| crystal | symmetry | method | cell volume per atom [Å^3/atom] |
|---|---|---|---|
| ordered AlSb0.25As0.75 | P-43m, #215 | PBEsol+D3(BJ) | 23.8 |